1. intergranular S in bcc Mo (Σ19 (116)[1-10] symmetric tilt boundary), interstitial site, solute coverage 3.27 atoms/nm²: r2SCAN + Landauer transport (remark: this method missed its lab check on pure metals' clean boundaries; the solute changed the boundary's structure; may not be converged) excess specific resistance relative to the clean boundary 0.33 fΩ m², ASR (area-specific resistance) 1.18 fΩ m², R̄ 59.4 %, conductance per area from the Landauer formula 0.5030 ×10¹⁵ S/m²
2. Al substituting for Ni at the Σ3 (112)[1-10] symmetric tilt grain boundary in CsCl-type NiAl, segregant areal density 2.49 nm^-2: PBEsol + Landauer transport (remark: the same calculation in r2SCAN missed its lab check on pure metals' clean boundaries; may not be converged) excess specific resistance relative to the clean boundary 0.062 fΩ m², ASR (area-specific resistance) 0.343 fΩ m², R̄ 26.5 %, conductance per area from the Landauer formula 0.7723 ×10¹⁵ S/m²
3. O atom in an interstitial site of the asymmetric 86° (8 -9 1 5)/(4 -3 -1 -15) GB in hcp Ru, site ranked 89 of 143 by stability with a machine-learned interatomic potential (1 = most stable), 0.97 solute atoms/nm²: PBEsol + Landauer transport (remark: the same calculation in r2SCAN missed its lab check on pure metals' clean boundaries; may depend on the cell's size) excess specific resistance relative to the clean boundary 0.059 fΩ m², ASR (area-specific resistance) 0.874 fΩ m², electron reflection coefficient R (mean), (8 -9 1 5) side incidence 56.0 %, electron reflection coefficient R (mean), (4 -3 -1 -15) side incidence 61.6 %, conductance per area from the Landauer formula 0.6726 ×10¹⁵ S/m²
4. oxygen interstitial at the Σ75 asymmetric grain boundary (3 -4 0)/(2 -11 10) in face-centered cubic copper, misorientation angle 52.2°, site ranked 50 of 96 by stability with a machine-learned interatomic potential (1 = most stable), 1.04 solute atoms/nm²: r2SCAN + Landauer transport (remark: this method missed its lab check on pure metals' clean boundaries) excess specific resistance relative to the clean boundary 0.122 fΩ m², ASR (area-specific resistance) 0.318 fΩ m², R̄ 27.1 %, conductance per area from the Landauer formula 0.8519 ×10¹⁵ S/m²
5. N at the Σ5 (210)[001] symmetric tilt grain boundary in fcc Rh, interstitial, 1.24 solute atoms per nm²: r2SCAN + Landauer transport (remark: this method missed its lab check on pure metals' clean boundaries; may not be converged) excess specific resistance relative to the clean boundary 0.031 fΩ m², ASR (area-specific resistance) 0.340 fΩ m², R̄ 44.5 %, conductance per area from the Landauer formula 1.308 ×10¹⁵ S/m²
6. symmetric (221)[1-10] tilt GB (Σ = 9) in CsCl-type RuAl decorated with N interstitials, segregant areal density 3.75 nm^-2: LAK + Landauer transport (remark: the same calculation in r2SCAN missed its lab check on pure metals' clean boundaries; may not be converged) excess specific resistance relative to the clean boundary 0.486 fΩ m², ASR (area-specific resistance) 1.39 fΩ m², R̄ 65.6 %, conductance per area from the Landauer formula 0.4733 ×10¹⁵ S/m²
7. Ru at the Σ11 (113)[1-10] symmetric tilt grain boundary in fcc Ir, substituting for Ir, 8.16 solute atoms per nm²: LAK + Landauer transport (remark: the same calculation in r2SCAN missed its lab check on pure metals' clean boundaries; the solute hardly binds there; the solute's site lies off the boundary plane; may not be converged) excess specific resistance relative to the clean boundary 0.046 fΩ m², ASR (area-specific resistance) 0.344 fΩ m², R̄ 40.9 %, conductance per area from the Landauer formula 1.187 ×10¹⁵ S/m²